strained cells' levels (r2SCAN, without spin-orbit coupling) run on chalcopyrite AgInS2 (I-42d) finished: electron deformation potential = 4.1 eV